Simulation summary

K2TlRhCl8 [P2/m] by HSE06 => computed bandgap 2.38 eV
Rb3AgHg2F9 [P-3m1] by r2SCAN => Ag 4d partial density of states at the Fermi level per eV per Ag atom 0.95, Hg 5d partial density of states at the Fermi level per eV per Hg atom 0.076, F 2p partial density of states at the Fermi level per eV per F atom 0.088
monoclinic C₉H₅Cl₃N₂O [#14] by r2SCAN+rVV10 => electron occupation of the 2p subshell per carbon atom 2.6, band center ε_2p − E_VBM of occupied C states -4.85 eV, electron occupation of the 1s subshell per hydrogen atom 0.7, band center ε_1s − E_VBM of occupied H states -5.47 eV, electron occupation of the 2p subshell per oxygen atom 4.1, band center ε_2p − E_VBM of occupied O states -5.63 eV
orthorhombic ZrVB₄ [#55] by r2SCAN => electron occupation of the 4d subshell per zirconium atom 2.8, centroid of the occupied Zr 4d PDOS (EF = 0) -3.93 eV, electron occupation of the 3d subshell per vanadium atom 3.9, centroid of the occupied V 3d PDOS (EF = 0) -2.76 eV, electron occupation of the 2p subshell per boron atom 2.6, centroid of the occupied B 2p PDOS (EF = 0) -5.19 eV
La3Zn3Ge2SbO14 [P321] by r2SCAN => electron occupation of the 5p subshell per antimony atom 1.0, band center ε_5p − E_VBM of occupied Sb states -4.19 eV, electron occupation of the 2p subshell per oxygen atom 5.0, band center ε_2p − E_VBM of occupied O states -2.30 eV
monoclinic CaMn₂SbO₄ [#15] by r2SCAN+U => g(EF) 0.055 per eV per atom
Y6Si2PSe3 [C2/m] by r2SCAN => bulk elastic modulus 76 GPa
rhombohedral HgGa₂I₂ [#166] by r2SCAN+rVV10 => zz component of the Ga electric-field-gradient tensor in its principal axis system -0.45 ×10²¹ V/m², asymmetry parameter of the electric field gradient at Ga 0.00, magnitude of the Ga quadrupole coupling constant 1.85 MHz, highest ν_NQR(Ga) 0.925 MHz, zz component of the I electric-field-gradient tensor in its principal axis system -12.3 ×10²¹ V/m², asymmetry parameter of the electric field gradient at I 0.00
rhombohedral Cs₃Y₃NpSe₈ [#166] by r2SCAN+rVV10 shifted to the HSE06 gap => computed blueshift of the absorption onset from the bandgap 0.30 eV, lowest photon energy with direct absorption coefficient α_dir ≥ 10 μm⁻¹ 3.33 eV, direct absorption coefficient at 589 nm 0.00 per μm, theoretical maximum power conversion efficiency of a 0.5 μm thick solar cell from direct absorption 10.5 %
CaBiO2At [I4mm] by r2SCAN => electron occupation of the 6s subshell per bismuth atom 1.7, band center ε_6s − E_VBM of occupied Bi states -9.04 eV, electron occupation of the 6p subshell per bismuth atom 1.5, band center ε_6p − E_VBM of occupied Bi states -3.86 eV, electron occupation of the 2p subshell per oxygen atom 5.1, band center ε_2p − E_VBM of occupied O states -2.75 eV
BaRhBiSb [P4/nmm] by r2SCAN+rVV10 => total magnetic moment per atom 0.08 μ_B/atom
orthorhombic MnAgZn₃ [#63] by r2SCAN => product of resistivity and electron mean free path along the least favourable axis 33.6 ×10⁻¹⁶ Ω m²